{"compound": "HfO2", "space_group": "Pca21", "system": "F on O's site next to La on Hf's site, charge -1, spin 1/2, on the O site with 3 Hf at a mean 2.10 Å, about C1 symmetry, nucleus: Hf with 7 O at 2.06 to 2.22 Å, 3.36 Å from the atom with the most spin", "method": "HSE06", "remark": "this charge is never the stable one; the electron may be partly the host's own", "∫(ρ↑ − ρ↓) dV over the atom's Voronoi cell [electrons]": 0.018, "local s-channel spin population (PAW-sphere projection) [electrons]": 0.001, "atomic p spin population ρ_p (PAW sphere) [electrons]": 0.001, "d-projected spin magnetization within the atom's PAW sphere [electrons]": 0.017}
{"compound": "4H-SiC", "space_group": "P63mc", "system": "substitutional Al on the Si site next to substitutional Cl on the C site, 4H polytype, charge -1, spin 1/2, on the hexagonal site of C and the quasi-cubic site of Si, about C1 symmetry, nucleus: Si with 4 C at 1.88 to 1.90 Å, 2.65 Å from the atom with the most spin", "method": "HSE06", "∫(ρ↑ − ρ↓) dV over the atom's Voronoi cell [electrons]": 0.057, "local s-channel spin population (PAW-sphere projection) [electrons]": 0.003, "atomic p spin population ρ_p (PAW sphere) [electrons]": 0.002, "d-projected spin magnetization within the atom's PAW sphere [electrons]": 0.014}